DFT results

cesium barium beryllium arsenide (CsBaBe4As4) (space group P4/mmm) by PBE → magnetic moment 0.0 μB per atom
barium iodide (BaI6) (space group P4/mcc) by PBE → magnetic moment 0.0 μB per atom
Fe2(AsO4)Cl (space group I41/a) by r²SCAN+U → magnetic moment 0.0 μB per atom
Ba2CoRuO6 (space group I4/mmm) by r²SCAN+U → magnetic moment 0.0 μB per atom
GdAg2Cd4 intermetallic (space group I4/mmm) by r2SCAN → magnetic moment 0.0 μB per atom
monoclinic zirconium oxide by r²SCAN+rVV10 → magnetic moment 0.0 μB per atom
SrCuSi2O6 (space group P4/m) by r2SCAN → magnetic moment 0.0 μB per atom
cubic rubidium hexafluorotitanate(IV) by r2SCAN → magnetic moment 0.0 μB per atom
LiCaP7 (space group Pna21) by r²SCANh → magnetic moment 0.0 μB per atom
K4LiInSn3 intermetallic (space group Cc) by PBE → magnetic moment 0.0 μB per atom
CaSb2O6 (calcium metaantimonate) (space group P63/mcm) by r2SCAN → magnetic moment 0.0 μB per atom
strontium calcium gallium hydride (SrCaGa4H4) (space group P-3m1) by r2SCAN → magnetic moment 0.0 μB per atom